{"compound": "Mg3Ir2ZnSi2", "space_group": "Cm", "method": "DFT-r2SCAN", "atomic volume [Å³ per atom]": 16.0}
{"compound": "Ir5Rh4(001)", "space_group": "I4/mmm, no. 139", "system": "5.7 Å film", "method": "DFT-PBEsol", "calculated Eg [eV]": 0.00}